Simulation summary

beta-GaS (space group #194), Re on the S site, 1/16 substitution
functional: r²SCAN+rVV10
net spin moment of the cell: 3 μB

Hf2ZrTaFe8 (space group P3m1), neutral Hf vacancy (next to 12 Fe, 3 Hf and 1 Ta), 36-atom cell
functional: PBEsol+DMFT
largest lasting moment of a d shell in the paramagnet: 1.063 μB
largest instantaneous moment of a d shell: 2.084 μB

Ge8S3Se4Te (space group Pm), neutral vacancy on the Ge sublattice (VGe) (site 4 of 8), 32-atom supercell
functional: rVV10
calculated widest gap near the Fermi level: 0.624 eV
calculated gap between filled and empty levels: 0.194 eV

Ca4Mg (space group I4/m), (001) surface, 10.0 Å film
functional: r²SCAN+rVV10
density of states within about 0.2 eV of the Fermi level: 1.106 states/eV per atom